Computed values

a fluorite-type CoSi2(110) slab (space group Fm-3m, #225) (7.5 Å film) was studied in PBEsol, where its surface energy γ equals 1.99 J/m².

Within r2SCAN, Sr4AlGa3Si4H4 (space group P3m1) is found to have a D_calc of 3.875 g/cm3, a mean nearest-neighbour distance of 2.101 angstrom, a unit cell dimension a of 8.358 angstrom, a c of 4.980 angstrom, a mean Al NN distance of 1.734 angstrom and a mean Ga NN distance of 1.741 angstrom.

A thin (010)-oriented layer of Be3 O4 Zn1 (about 10 Å thick (on the ordered crystal's own axes), with Se for the outermost O) was studied in PBE, where its calculated VBM–CBM gap equals 0.00 eV.

Within PBEsol, antimony replacing silicon (SbSi) (site 4 of 4) in trigonal C5 Mo1 Si4 (space group P3m1, #156) (1 in 16) is found to have an energy of substitution of 3.00 eV.

A thin (0001)-oriented layer of Ag2 In3 (about 12 Å thick, with Al for the outermost In) was studied in r²SCAN+rVV10 (remark: doubtful), where its density of states within about 0.2 eV of the Fermi energy equals 0.411 states/eV per atom.

The neutral potassium vacancy (VK) (site 2 of 2) in orthorhombic As1 K4 Li2 P1 (space group Amm2, #38) (under -3% of biaxial strain in the (001) plane (on the ordered crystal's own axes), 32-atom cell) was studied in PBE (remark: doubtful), where its net spin magnetic moment per cell equals 0.337 Bohr magnetons and its maximum spin magnetic moment on a single atom equals 0.076 Bohr magnetons.

Silicon replacing antimony (SiSb) in pyrargyrite Ag3SbS3 (1 in 4) was studied in PBE, where its unit cell dimension a equals 10.89 angstrom, its c equals 9.616 angstrom, its average distance from the dopant site to its 3 nearest neighbors equals 2.175 angstrom and its lattice volume change on a per-atom basis equals -0.675 %.

SrCaSn2O6 (space group Fm-3m) was studied in MACE-MPA-0 (machine-learned potential), where its Debye temperature (elastic) equals 537.8 K.

Within rev-vdW-DF2, the (11-20) surface of Al2CS (space group R-3m) (6.4 Å film) is found to have a surface energy γ of 1.67 J/m².

Within rev-vdW-DF2, a sheet of SnPb3O4 (space group I4mm) (1 layer) (remark: doubtful) is found to have an IP of 5.15 eV.

Within rVV10, orthorhombic Al1 B2 N3 (space group Amm2, #38) is found to have a V/N of 10.4 Å^3/atom.

Indium replacing silicon (InSi) (site 2 of 2) in trigonal Ge3 Si2 Sn1 (space group P3m1, #156) (1 in 8) was studied in PBEsol, where its density of states within about 0.4 eV of the Fermi energy equals 0.133 states/eV per atom.

Within LDA (VWN), a two-dimensional (2D) nanosheet of hexagonal Ta1 Te2 (space group P63/mmc, #194) (3 layers) is found to have a density of states within about 0.2 eV of the Fermi energy of 0.843 states/eV per atom.

monoclinic Mg1 O2 Zn1 (space group Cm, #8) was studied in rigid-ion Morse (force field), where its V/N equals 11.8 Å^3/atom.

tetragonal AgInSe2 was studied in PBE, where its highest zone-center phonon frequency of the computed cell equals 191.5 cm^-1.

Within PBE, an orthorhombic Al2 Ti1(010) slab (space group Cmmm, #65) (12.2 Å film) is found to have a calculated VBM–CBM gap of 0.00 eV.

Within LDA, arsenic replacing phosphorus (AsP) (next to 3 Zn and 6 Zr) in trigonal P1 Zn1 Zr1 (space group P31m, #157) (1 in 9) (remark: doubtful: it includes the strain energy of another functional's geometry) is found to have an energy of substitution of 0.48 eV.

orthorhombic Bi2 Ca1 (space group Cmcm, #63) was studied in r²SCAN+D3(BJ), where its density of states within about 0.2 eV of the Fermi energy equals 0.340 states/eV per atom.

tetragonal Al1 In1 N2 (space group P-4m2, #115) was studied in SevenNet-l3i5 (machine-learned potential), where its Debye temperature (elastic) equals 529.7 K.

Neutral antisite bismuth on the cobalt sublattice (BiCo) in half-Heusler ZrCoBi (24-atom cell, from the pure elements) was studied in r2SCAN, where its formation energy E_f equals 7.28 eV.

Within PBEsol, a monoclinic Ge2 S1 Te1(010) slab (space group Cm, #8) (8.0 Å film) is found to have a CBM depth below vacuum of 4.11 eV.

Neutral antisite gallium on the indium sublattice (GaIn) in orthorhombic Al1 As3 Ga1 In1 (space group Imm2, #44) (30-atom cell) was studied in PBE, where its average outward displacement of the defect's nearest neighbors equals -0.125 angstrom and its maximum host-atom displacement Δr_max equals 0.129 angstrom.

Within r2SCAN, the neutral chromium vacancy (VCr) (site 1 of 2) in hexagonal Cr2 Hf1 (space group P63/mmc, #194) (36-atom cell) is found to have a density of states within about 0.4 eV of the Fermi energy of 0.905 states/eV per atom.

Al substituting for Si in Ta6GeSi (space group Pm-3) (1 in 4) was studied in PBEsol, where its energy of substitution equals 0.70 eV.